DFT results

- monoclinic HfO2 [P21/c], interstitial Ir, net spin 1 μB at charge +2 and 0 μB at charge +1: hybrid DFT (HSE06) (remark: such values missed their lab check) emission width at 0 K (electron capture at charge +2) 0.50 eV